Calculations on the band of the C-H stretch of CH2 bonded to C and two Mo (the lower in wavenumber of 2 such; one mode per cell) at the reacting site after the step Et* → CH2=CH2* + H* (earlier: Et is adsorbed alone) on bare (110)-oriented Mo (1.1 nm² cell) with rev-vdW-DF2 (remark: such values missed their lab check in r2SCAN+rVV10; the product may have lower forms) yield a harmonic wavenumber of 2589 cm^-1.